When a neutral Cu-on-Rh antisite (next to 4 Al and 4 Cu) in Rh5CuAl4 in P4/mmm (40-atom cell, from the pure elements) is calculated with PBEsol, the formation energy is 0.50 eV.
We ran HSE06+D3(BJ) on a Zr-on-In substitution (ZrIn) (4-fold site) in In3AlSe6 (indium aluminum selenide) in Cm, No. 8 (substituted fraction x = 1/12) (remark: doubtful) and found that its cell spin magnetic moment is 0.000 μB and its maximum site-projected spin moment is 0.000 μB.
We ran HSE06 on BaCuPS4 in I-4, No. 82 and found that its calculated widest DOS gap near the Fermi level E_F is 3.395 eV and its calculated E_gap (HOMO-LUMO) is 3.395 eV.
When a two-dimensional (2D) nanosheet of VCl3 (vanadium chloride) in R-3, No. 148 (2-layer slab) is calculated with rev-vdW-DF2, the electron work function is 5.99 eV.
We ran PBEsol on the (010) facet of CaY3Bi4 intermetallic in P2/c, No. 13 (8.8 Å slab) and found that its electron work function is 4.18 eV.
We ran r²SCAN on a Mn-on-Ir substitution (MnIr) in IrB (iridium boride) in Cmcm, No. 63 (substituted fraction x = 1/16) and found that its average DOS within approximately ±0.4 eV of the Fermi level is 0.147 states/eV per atom.
We ran PBEsol on the (010) surface of Tl5BiTe4 in C2/m (9.0 Å film) and found that its surface formation energy is 0.27 J/m^2.
We ran mTASK on MgGeAsP in I2_12_12_1, No. 24 and found that its m_h* (harmonic average over directions) is 0.322 m0.
We ran PBEsol on the (10-10) facet of RhNiP (rhodium nickel phosphide) in P-62m, No. 189 (20.4 Å slab) and found that its average DOS within approximately ±0.2 eV of the Fermi level is 0.553 states/eV per atom.
We ran PBEsol on an As-on-P substitution (AsP) (site 5 of 7) in Ga2Al5P7 (gallium aluminum phosphide) in R3m, No. 160 (substituted fraction x = 1/21) and found that its energy of substitution is 0.32 eV.
When neutral Te on the Ga site (TeGa) (site 4 of 4) in Ga4TeS3 in P3m1, No. 156 (32-atom simulation cell, with respect to the elemental phases) is calculated with r²SCAN+D3(BJ), the formation energy is 3.77 eV.
We ran HSE06 on the (110) facet of FeIr2Ni8 intermetallic in C2/m, No. 12 (3.4 Å slab) and found that its average DOS within approximately ±0.2 eV of the Fermi level is 0.242 states/eV per atom, its spin polarization near the Fermi level is -7.14 % and its maximum site-projected spin moment is 3.320 μB.